Computed values

At the rSCAN level, Ru1 Ta2 W1 in Fm-3m shows a D(E) averaged from about 0.2 eV below to about 0.2 eV above E_F of 0.311 states/eV per atom and a mean carrier speed at the Fermi energy of 4.539 10⁵ m/s. At the SCAN+rVV10 level, Al2 Ga1 In1 Sb4 in I-4 shows a computed direct band gap of 0.707 eV. At the r2SCAN level, orthorhombic zirconium molybdate (+2% uniaxial strain along [010]) shows a computed direct band gap of 3.829 eV. According to r²SCAN+SOC, CsRbThGeS4 in P2/m has a harmonic mean of the directional hole effective masses of 0.665 m₀. According to TM, Cd2 P1 Pb2 Sb3 in C2 has a volume of 33 Å3/atom. According to HSE06, In2 Ni4 P1 Sb1 Ti4 in I-4 has a volume of 16 Å3/atom. According to MACE-MPA-0 (machine-learned potential), MAX-phase niobium gallium carbide (-0.75% biaxial strain in the (0001) plane) has a lowest optical phonon frequency at Γ (imaginary shown as negative) of 77.66 1/cm. According to SG4, CsRb2LiF4 in Imm2 has a CBM effective mass of 0.49 m₀. At the PBEsol level, KLi2P in R3m shows a bulk modulus of 24 GPa. According to PBEsol+DMFT, Co2 Ir3 Ti3 in P-62m has a computed E_gap of 0.0 eV. According to r2SCAN, Fe3 Ti1 Zr2 in R-3m (remark: doubtful) has a density ρ of 6.949 g cm⁻³, a mean distance to the closest neighbouring atom of 2.702 Å, an a of 5.139 Å, a lattice constant c of 12.47 Å and a ⟨d_NN⟩ (Ti site, 6-fold coordination) of 2.554 Å. At the LDA level, Hf2In in P63/mmc shows a D(E) averaged from about 0.4 eV below to about 0.4 eV above E_F of 0.947 states/eV per atom and a highest Γ-point phonon frequency of the simulation cell of 184.9 1/cm. According to PBEsol, Ir1 Ti5 in Cmmm has a D(E) averaged from about 0.2 eV below to about 0.2 eV above E_F of 1.357 states/eV per atom, a Voigt–Reuss–Hill shear modulus of 53.76 GPa, an isotropic Young's modulus in the Voigt–Reuss–Hill (VRH) scheme of 143.7 GPa, a ν (Hill average) of 0.337, a longitudinal wave velocity of the polycrystalline aggregate of 5.359 km s⁻¹ and a polycrystalline transverse sound velocity of 2.658 km s⁻¹. At the MACE-MPA-0 (machine-learned potential) level, niobium disilicide (NbSi2) in Cmcm (+1.2% biaxial strain in the (001) plane) shows an energy relative to the unstrained structure of 2.866 meV/atom and an average in-plane stress (tensile positive) of 2.598 GPa. At the r2SCAN level, Ni1 Ta3 in Pm-3n (on the lattice of V3Ni) shows a D(E) averaged from about 0.2 eV below to about 0.2 eV above E_F of 0.787 states/eV per atom and a largest atomic spin magnetic moment of 0.000 μ_B. According to r2SCAN, barium metatantalate (BaTa2O6) in P-31m (-0.8% biaxial strain in the (0001) plane) has a computed E_gap of 4.8 eV. In the lab, unstrained BaTa2O6 (orthorhombic) shows a band gap of 4.1 eV.